First-principles data

Formula, Space group, Case, Functional, Remark, Calculated smallest direct gap [eV], experimental value
WO₃ (tungsten trioxide), Pm-3m, -1% isotropic strain within the (110) plane, WC, -, 1.539, "unstrained WO3 (P21/c): smallest direct gap 3.5 eV (direct optical gap, photoelectrochemical)"
Cd₃ZnS₂Se₂, Pm, "under biaxial strain of +2.4% in the (001) plane, other dimensions fixed", HSE06@PBE, -, 1.651, -
MgHg₃Ge₂Se₈, C2, "under biaxial strain of +1.6% in the (001) plane, other dimensions fixed", r2SCAN, -, 0.767, -
PbGeSi₁₄, P-42m, under uniaxial strain of -0.8% in the [001] direction, optB86b-vdW, doubtful: the gap is so narrow that the bands may be crossed or inverted, 0.093, -
ordered Ge₀.₂₅Si₀.₇₅, P-4m2, "under biaxial strain of +3.6% in the (100) plane, other dimensions fixed", HSE06, -, 1.081, -
KBiHf₂O₆, P4/mmm, -, HSE03, -, 3.941, -
Na7LiB4O10, P1, -, HSE06@PBE, -, 5.436, -
ordered Cd₀.₅Zn₀.₅O, Pmc2₁, -, r2SCAN, -, 0.450, -
PbSn₃O₄, Cm, under 1 GPa pressure, PBE, -, 1.428, -
Al2InN3, P-3m1, -, LDA, -, 3.059, -
GeSi4C5, Cm, at 8 GPa, HSE06@PBE, -, 2.922, -
ordered WS₁.₅Se₀.₅, P2₁/m, -, HSE06@PBE, -, 1.949, -